Compound	System	Functional	Remark	Quadrupole coupling eQVzz/h of ²⁵Mg [MHz]	Net spin on the atom (in its Voronoi cell) [electrons]
B1 magnesia	Ga-on-Mg substitution (Ga_Mg), charge 0, spin 1/2, about Oh symmetry, nucleus: Mg with 6 O at 2.06 to 2.11 Å, 4.24 Å from the atom with the most spin, mean of 6 alike	PBEsol on HSE06 geometries	this charge is never the stable one	-1.55	0.010